First-principles data

Calculations on C on Hf's site in monoclinic HfO2 in P21/c with G0W0@r²SCAN + r²SCAN relaxation energies (remark: the host's gap may be too narrow; the carriers probably lie mostly on the host's atoms; not converged with the cell's size; not checked against measurements) yield a (2-/0) level relative to the valence band maximum of 4.46 eV. With DFT-HSE06, we obtain for Li substituting for C in 3C-SiC in #216 a (0/1+) level relative to the valence band maximum of 2.18 eV and a (0/1+) level's depth below the conduction band minimum of 0.05 eV. With r²SCAN+rVV10 + spin-orbit coupling, we obtain for Ru-for-Se substitution in a freestanding 2H-phase WSe2 monolayer (remark: such values missed their lab check) a (0/1+) level relative to the valence band maximum of -0.11 eV, a (0/1+) level's depth below the conduction band minimum of 1.52 eV, an ε(+1/0) vs. vacuum of -5.20 eV, a (1-/0) level relative to the valence band maximum of 1.29 eV, a (1-/0) level's depth below the conduction band minimum of 0.12 eV and an ε(0/-1) vs. vacuum of -3.80 eV. With DD-RSH-CAM, we obtain for Mo on Zr's site in ZrO2 in P42/nmc (remark: less sure for a partly filled d or f shell) a (1+/2+) level relative to the valence band maximum of 3.20 eV, a (1+/2+) level's depth below the conduction band minimum of 3.47 eV, a (0/1+) level relative to the valence band maximum of 3.49 eV and a (0/1+) level's depth below the conduction band minimum of 3.17 eV. With DD-RSH-CAM, we obtain for Cr on Mo's site in 2H-MoS2 in P63/mmc (remark: less sure for a partly filled d or f shell; this method missed its lab check) a (1-/0) level relative to the valence band maximum of 0.77 eV and a (1-/0) level's depth below the conduction band minimum of 0.69 eV.